Computed values

orthorhombic ZrV₂C₂ (Immm, #71) was studied in LAK, where its density of states within about 0.2 eV of the Fermi level equals 0.365 states/eV per atom. L12 TiPd₃ (Pm3̄m, #221) (+2.4% biaxial strain in the (111) plane) was studied in TPSS (remark: doubtful: the average over energy may be far from the value at the Fermi level itself, and can even change the other way), where its density of states within about 0.2 eV of the Fermi level equals 0.624 states/eV per atom and its mean Fermi velocity equals 2.006 10⁵ m/s. Within vdW-DF-C09, MoCoGe (P63mc) (at 6 GPa) is found to have a density of states within about 0.2 eV of the Fermi level of 1.040 states/eV per atom. tetragonal Zr₂Sn (I4/mcm, #140) was studied in PBEsol, where its density of states within about 0.2 eV of the Fermi level equals 0.536 states/eV per atom.